Computed values

Task: estimate the r2SCAN ΔSCF on r2SCAN+rVV10 geometries result for a surface Zr atom (bonded to 6 O, and to N of the adsorbate; 1.8 Å below the adsorbate-free surface's top heavy atom) beside intact adsorbed aniline on hydroxylated monoclinic ZrO₂(1̄11) surface (4.5 bridging OH/nm²) (surface concentration Γ = 0.75 nm⁻²) (remark: its lab check passed, but had no case like this; a bond of the surface opens; less sure for a transition metal in a compound).
Answer: core-level Zr 3d5/2 binding-energy shift (relative to the substrate's own line) -0.04 eV, initial-state part of the Zr 3d5/2 shift (relative to the substrate's own line) -0.04 eV and final-state (screening) part of the Zr 3d5/2 shift (relative to the substrate's own line) 0.00 eV